Calculated properties

Fe2Co3Ga (P-3m1), (10-10) surface, 6.9 Å film by r2SCAN (remark: doubtful) -> spin polarisation near the Fermi level -1.30 %
Cd4ZnSeTe4 (010) surface (Cm, #8), 6.7 Å thick by LDA -> ionization energy 5.55 eV